Calculated properties

| compound | space group | lab value | method | result |
|---|---|---|---|---|
| rhombohedral Ni$_3$TeSe | R3 | - | r²SCAN+rVV10 | crystallographic density D$_x$ 7.99 g cm⁻³; energy above the lowest-energy combination of other phases 3 meV atom⁻¹; atomisation energy per atom 4.22 eV atom⁻¹; total density of states (TDOS) at E$_F$ 0.40 per eV per atom |
| trigonal Li$_2$Mg$_4$Zn$_3$ | P$\bar{3}$m1 | - | DFT (r2SCAN) | crystallographic density D$_x$ 3.32 g cm⁻³; energy above the lowest-energy combination of other phases 29 meV atom⁻¹; atomisation energy per atom 1.73 eV atom⁻¹; total density of states (TDOS) at E$_F$ 0.21 per eV per atom |
| hexagonal SrCuSb | P6$_3$/mmc | - | DFT (r2SCAN) | crystallographic density D$_x$ 5.79 g cm⁻³; energy above the lowest-energy combination of other phases -55 meV atom⁻¹; atomisation energy per atom 3.58 eV atom⁻¹ |
| LiSn4Se5 | I4/m | - | DFT (r2SCAN) | crystallographic density D$_x$ 5.72 g cm⁻³; energy above the lowest-energy combination of other phases 41 meV atom⁻¹; atomisation energy per atom 3.29 eV atom⁻¹; total density of states (TDOS) at E$_F$ 0.32 per eV per atom |
| triclinic LiMn(CO$_3$)$_2$ | P$\bar{1}$ | - | r²SCAN+U | crystallographic density D$_x$ 3.25 g cm⁻³; energy above the lowest-energy combination of other phases -18 meV atom⁻¹ |
| trigonal CaMg$_2$Bi$_2$ | P3m1 | CaMg2Bi2 (Al2CaSi2 type, P-3m1): density 5.8 g/cm³ (direct density measurement) | DFT (r2SCAN) | crystallographic density D$_x$ 5.52 g cm⁻³; atomisation energy per atom 2.49 eV atom⁻¹ |
| cubic YCr$_2$Al$_{20}$ | Fd$\bar{3}$m | - | DFT (r2SCAN) | crystallographic density D$_x$ 3.29 g cm⁻³; energy above the lowest-energy combination of other phases 10 meV atom⁻¹; atomisation energy per atom 3.75 eV atom⁻¹; total density of states (TDOS) at E$_F$ 0.42 per eV per atom |
| rhombohedral Li$_3$Rh$_2$In$_3$ | R3m | - | DFT (r2SCAN) | crystallographic density D$_x$ 7.28 g cm⁻³; energy above the lowest-energy combination of other phases -16 meV atom⁻¹; atomisation energy per atom 3.32 eV atom⁻¹; total density of states (TDOS) at E$_F$ 0.40 per eV per atom |
| tetragonal Ag$_2$BeSnTe$_4$ | I$\bar{4}$2m | - | r²SCAN+rVV10 | crystallographic density D$_x$ 5.95 g cm⁻³; energy above the lowest-energy combination of other phases 59 meV atom⁻¹; atomisation energy per atom 3.14 eV atom⁻¹ |
| cubic CeIrSi | P2$_1$3 | - | DFT (r2SCAN) | crystallographic density D$_x$ 9.38 g cm⁻³; energy above the lowest-energy combination of other phases -5 meV atom⁻¹; atomisation energy per atom 6.30 eV atom⁻¹; total density of states (TDOS) at E$_F$ 0.56 per eV per atom |
| Lu2PdO4 | P21/c | - | DFT (r2SCAN) | crystallographic density D$_x$ 9.33 g cm⁻³; energy above the lowest-energy combination of other phases 54 meV atom⁻¹; atomisation energy per atom 6.28 eV atom⁻¹ |
| orthorhombic ScPdZn | Cmcm | - | DFT (r2SCAN) | crystallographic density D$_x$ 7.04 g cm⁻³; energy above the lowest-energy combination of other phases -42 meV atom⁻¹; atomisation energy per atom 3.94 eV atom⁻¹; total density of states (TDOS) at E$_F$ 0.53 per eV per atom |